formula; symmetry; experiment; theory; remark; result
BrHSSr; P63mc; -; r2SCAN + spin-orbit coupling; -; "valence spin splitting 0.00 meV; conduction spin splitting 0.00 meV"
C14H6AgN7O3; Cm; -; r2SCAN+rVV10; -; "elastic constant (C11) 21.8 GPa; elastic constant (C12) 16.4 GPa; elastic constant (C13) 8.8 GPa; elastic constant (C22) 17.0 GPa; elastic constant (C23) 14.0 GPa; elastic constant (C33) 27.2 GPa"
Mo3S2Te4; P3m1; -; r2SCAN+rVV10; -; "nearest neighbours (Mo–S) 2.47 Å; nearest neighbours (Mo–Te) 2.70 Å"
Cu2GdO2Te2Y; P4mm; -; DFT (r2SCAN); -; distance to the next valence band of its spin 0.00 eV
Cs3La2NpS6; C2/m; -; r2SCAN+rVV10 shifted to the HSE06 gap; -; "computed onset above band gap 0.08 eV; onset of direct absorption at 10 per μm 3.98 eV; direct absorption at 589 nm 2.4 per μm; efficiency of an ideal solar cell 0.5 μm thick by direct absorption 21.1 %"
ordered Cu3Ga0.25Al0.75; P4/mmm; -; DFT (r2SCAN); metallic, and in good metals electrons carry most of the heat; "bulk over shear modulus 3.11; longitudinal sound speed 5.25 km/s; transverse sound speed 2.49 km/s; mean sound speed 2.80 km/s; Debye temperature 363 K; minimum lattice thermal conductivity 1.1 W/(m K)"
manganostibite (AsMn7O12Sb); -; refractive index 1.95 (manganostibite, at 589 nm, single value); r2SCAN+U shifted to the HSE06 gap; -; "refractive index at 589 nm (along a) 2.00; refractive index at 589 nm (along b) 2.00; refractive index at 589 nm (along c) 1.99"
B2Ba2ClGdO6; P21/m; -; DFT (r2SCAN); -; "electron density of states mass 1.5 m_e; effective density of conduction states at 300 K 4.8e+19 per cm³; distance to the next conduction band of its spin 0.02 eV; hole mass 3.9 m_e; hole density of states mass 4.7 m_e; effective density of valence states at 300 K 2.6e+20 per cm³"
Au4Ba3Pd2; C2/m; -; DFT (r2SCAN); -; states at the Fermi level 0.33 per eV per atom
SSe3Te4Y8; R-3m; -; r2SCAN+rVV10; -; volume 25.9 Å³ per atom
At3CsK2; P-3m1; -; r2SCAN+rVV10; -; "energy above hull 19 meV/atom; density 4.61 g/cm³; formation energy with spin-orbit coupling -1.400 eV/atom"
B2CuNi8; C2/m; -; DFT (r2SCAN); -; "mean Bader charge (Ni) 0.06 e; mean Bader charge (Cu) -0.01 e; mean Bader charge (B) -0.23 e"
PdP4; P21/c; -; DFT (r2SCAN); -; resistivity times mean free path along worst axis 22.3 ×10⁻¹⁶ Ω m²
Au6Ga2Zn; C2/m; -; DFT (r2SCAN); -; volume 17.7 Å³ per atom
BiIr4La2Sb3; P-4m2; -; DFT (r2SCAN); -; "electrons per atom (filled shells, Sb 5p) 3.3; band centre from the Fermi level (filled shells, Sb 5p) -4.32 eV"
MgO12V5; P1; -; hybrid DFT (HSE06); -; "sizes of the largest moments within atomic spheres (V) 0.79 μB; sizes of the largest moments within atomic spheres (O) 0.10 μB"
CrMn5O12; C2/m; -; hybrid DFT (HSE06); -; computed band gap 2.12 eV
RbTb(SeO4)2; P-3; -; DFT (r2SCAN); -; "hole mass (in the ab plane) 8.7 m_e; hole mass (along c) 11 m_e"
Ga2NiO4; P4122; -; r2SCAN+U; -; "mean Bader charge (Ni) 1.32 e; mean Bader charge (Ga) 1.97 e; mean Bader charge (O) -1.32 e"
Mn5Pt6Ga; Immm; -; DFT (r2SCAN); -; "nearest neighbours (Pt–Ga) 2.66 Å; nearest neighbours (Mn–Pt) 2.68 Å"
Cu2MnSSe3Sn; Cm; -; DFT (r2SCAN); -; "field gradient Vzz (Cu) -1.46 ×10²¹ V/m²; field gradient's asymmetry (Cu) 0.43; quadrupole coupling size (Cu) 7.77 MHz; highest NQR line (Cu) 4.00 MHz; field gradient Vzz (Mn) -1.52 ×10²¹ V/m²; field gradient's asymmetry (Mn) 0.25"
KNaP2Pt; Cmcm; -; DFT (r2SCAN); -; cohesive energy with spin-orbit coupling 3.41 eV/atom
Ag2BiS3; P-1; -; hybrid DFT (HSE06); -; computed band gap with spin-orbit coupling 0.00 eV
ErRbSnTe3; P21/m; -; r2SCAN+rVV10; -; volume 37.6 Å³ per atom